Calculated properties

Task: estimate the HSE03 result for a sheet of SnHfS2Se2.
Answer: ionisation energy 6.39 eV

Task: estimate the DFT-PBE result for CdZn3Te4 (space group P3m1).
Answer: heat of formation -0.44 eV/atom